Formula	System	Method	Remark	in-plane dipole moment per unit area (2D polarization) [pC/m]	Cation effective charge over the full polar displacement [e]
single layer of SnS-type SnTe	ε_armchair = -2%, zigzag axis fixed, relaxed from a polar configuration	HSE06 on r2SCAN+rVV10 geometries	not checked against measurements	150	6.8